Simulation summary

PbBi [R-3m] by LAK -> density of states within about 0.2 eV of the Fermi level 0.547 states/eV per atom, mean Fermi velocity 11.33 10⁵ m/s
MoZrS4 [Cmmm] by GFN1-xTB (tight binding) (remark: doubtful: it relaxed to a cell whose proportions differ from the given one's by over 8%) -> density of states within about 0.2 eV of the Fermi level 1.356 states/eV per atom
monoclinic BN2Sb [C2/m] by rev-vdW-DF2 -> density of states within about 0.2 eV of the Fermi level 0.120 states/eV per atom
AsAlNSb [R3m], on the lattice of InAlNSb by RPBE+D3 -> density of states within about 0.2 eV of the Fermi level 0.447 states/eV per atom, mean Fermi velocity 6.343 10⁵ m/s
rhombohedral C2HfW [R-3m] by LDA -> density of states within about 0.2 eV of the Fermi level 0.271 states/eV per atom, mean Fermi velocity 6.314 10⁵ m/s
trigonal Au3Rb5 [P3m1] by RPBE -> density of states within about 0.2 eV of the Fermi level 0.380 states/eV per atom
cubic Ag3Bi [Pm-3m] by LDA -> density of states within about 0.2 eV of the Fermi level 0.287 states/eV per atom, mean Fermi velocity 11.20 10⁵ m/s
orthorhombic CoFe2Ni [Cmmm] by PBEsol (remark: doubtful) -> density of states within about 0.2 eV of the Fermi level 0.865 states/eV per atom, spin polarisation near the Fermi level -51.38 %
rhombohedral NOZr2 [R-3m] by r2SCAN -> density of states within about 0.2 eV of the Fermi level 0.368 states/eV per atom, mean Fermi velocity 7.378 10⁵ m/s
Ru3Ir2Co [P-3m1], +1.5% uniaxial strain along [0001], other dimensions held by r2SCAN -> density of states within about 0.2 eV of the Fermi level 0.984 states/eV per atom, spin polarisation near the Fermi level -4.68 %, largest spin moment on one atom 1.939 μB
orthorhombic GeSi2Ti2Zr [Cmmm], at 10 GPa by PBE -> density of states within about 0.2 eV of the Fermi level 0.518 states/eV per atom
BAs [P63/mmc] by PBEsol -> density of states within about 0.2 eV of the Fermi level 0.315 states/eV per atom, mean Fermi velocity 11.10 10⁵ m/s
MoReS4, sheet, +1% uniaxial strain along a shortest lattice vector by LDA -> density of states within about 0.2 eV of the Fermi level 0.532 states/eV per atom
rhombohedral GaInPSb [R3m] by SCAN -> density of states within about 0.2 eV of the Fermi level 0.138 states/eV per atom
simple cubic Bi by WC -> density of states within about 0.2 eV of the Fermi level 0.550 states/eV per atom, mean Fermi velocity 16.97 10⁵ m/s
orthorhombic CuGe3Te4 [Cmmm] by WC -> density of states within about 0.2 eV of the Fermi level 0.424 states/eV per atom
monoclinic ordered SrGa1.5Al2.5 [P2], at 4 GPa by LDA -> density of states within about 0.2 eV of the Fermi level 0.230 states/eV per atom
B2 AuZn [Pm-3m], on the lattice of TiAu by PBEsol -> density of states within about 0.2 eV of the Fermi level 0.247 states/eV per atom, mean Fermi velocity 15.13 10⁵ m/s
B2 AlNi, -1% uniaxial strain along [111] by PBE -> density of states within about 0.2 eV of the Fermi level 0.421 states/eV per atom, mean Fermi velocity 6.976 10⁵ m/s, energy relative to the unstrained cell 1.180 meV/atom, uniaxial stress, positive in tension -3.050 GPa
orthorhombic C2GeSi2Sn [Imm2], at 6 GPa by LAK -> density of states within about 0.2 eV of the Fermi level 0.233 states/eV per atom
tetragonal CNTi2W2 [I-4m2] by PBE -> density of states within about 0.2 eV of the Fermi level 0.756 states/eV per atom
tetragonal La2Sb [I4/mmm] by LDA -> density of states within about 0.2 eV of the Fermi level 1.399 states/eV per atom
L12 Al3Lu, +2% biaxial strain in the (001) plane by r2SCAN -> density of states within about 0.2 eV of the Fermi level 0.329 states/eV per atom, energy relative to the unstrained cell 8.337 meV/atom, mean in-plane stress, positive in tension 3.580 GPa
tetragonal CuHgSTe [P-4m2] by PBE -> density of states within about 0.2 eV of the Fermi level 0.551 states/eV per atom, shear modulus (Hill average) 10.99 GPa, Young's modulus (Hill average) 30.81 GPa, elastic constant C11 67.17 GPa, elastic constant C12 36.98 GPa, elastic constant C13 47.21 GPa
trigonal Cu3MoTi2 [P3m1] by r2SCAN+SOC -> density of states within about 0.2 eV of the Fermi level 0.911 states/eV per atom
orthorhombic GaHf2Rh [Pmmm] by WC -> density of states within about 0.2 eV of the Fermi level 0.841 states/eV per atom, mean Fermi velocity 3.881 10⁵ m/s
hcp Ti, -2.4% biaxial strain in the (0001) plane, other dimensions held by PBE -> density of states within about 0.2 eV of the Fermi level 1.051 states/eV per atom, mean Fermi velocity 2.760 10⁵ m/s, mean in-plane stress, positive in tension -6.863 GPa
rhombohedral BCTiW [R3m] by r2SCAN -> density of states within about 0.2 eV of the Fermi level 0.353 states/eV per atom, mean Fermi velocity 4.812 10⁵ m/s
cubic GaMn3N [Pm-3m], +0.8% biaxial strain in the (001) plane by PBEsol -> density of states within about 0.2 eV of the Fermi level 0.686 states/eV per atom, spin polarisation near the Fermi level -29.09 %, largest spin moment on one atom 1.022 μB, energy relative to the unstrained cell 2.269 meV/atom, mean in-plane stress, positive in tension 4.451 GPa [expt.: unstrained GaMn3N (cubic, Pm-3m): ordered moment = 2.34 μB (for Mn, 4.2 K)]
cubic AlMn2Nb [Fm-3m] by PBE -> density of states within about 0.2 eV of the Fermi level 0.761 states/eV per atom, mean Fermi velocity 2.279 10⁵ m/s, spin polarisation near the Fermi level -97.38 %, largest spin moment on one atom 1.177 μB
Nb2VN3 [P-6m2] by PBEsol -> density of states within about 0.2 eV of the Fermi level 0.148 states/eV per atom
tetragonal Ga3Ti2 [P4/m] by r2SCAN -> density of states within about 0.2 eV of the Fermi level 0.493 states/eV per atom